DFT results

DFT-PBEsol run on K2HfHF5 (Amm2, orthorhombic) finished: electron band mass = 1.66 m₀
r2SCAN+D3(BJ) run on InGa5TeSeS4 (Cm, monoclinic) (remark: doubtful) finished: electron band mass = 0.40 m₀
DFT-r2SCAN run on CaHgBr2 (R-3m, rhombohedral) (remark: doubtful) finished: electron band mass = 0.52 m₀
DFT-r2SCAN run on Ca2LaYAg2Te6 (C2/m, monoclinic) finished: electron band mass = 0.70 m₀
HISS+SOC run on Cs2RuO2Cl4 (I4/mmm, tetragonal) (remark: doubtful) finished: electron band mass = 7.37 m₀
vdW-DF-cx run on Rb4ZnCdPbSn (Cm, monoclinic) (remark: doubtful: the gap is so narrow that the bands may be inverted) finished: electron band mass = 0.41 m₀
DFT-HSE06 run on LaAlNb2O8 (P2, monoclinic) (remark: doubtful) finished: electron band mass = 3.77 m₀
DFT-PBEsol run on Ga2Se2S3 (Cm) (remark: doubtful) finished: electron band mass = 0.25 m₀
r2SCAN+rVV10 run on GeAs2Te4 (R-3m, rhombohedral), nanosheet, layer count 2 finished: electron band mass = 0.05 m₀
HISS run on LaPbSbO6 (P312, trigonal) finished: electron band mass = 0.50 m₀
DFT-r2SCAN run on BaGe3TeSe3 (Cm, monoclinic) finished: electron band mass = 0.25 m₀
rev-vdW-DF2 run on Zr2SOH2Br2 (Pm) finished: electron band mass = 1.73 m₀
DFT (LDA) run on InAl4As2Sb3 (Cm) finished: electron band mass = 0.07 m₀
r2SCAN+rVV10 run on ordered Sn0.5Ge0.5SSe (P21/m, monoclinic), nanosheet, layer count 4 (remark: doubtful) finished: electron band mass = 0.32 m₀
DFT-HSE06 run on K4NiPdTe4 (C2/m) finished: electron band mass = 0.37 m₀
DFT-PBEsol run on In2GaAlSe6 (C2/c) finished: electron band mass = 0.12 m₀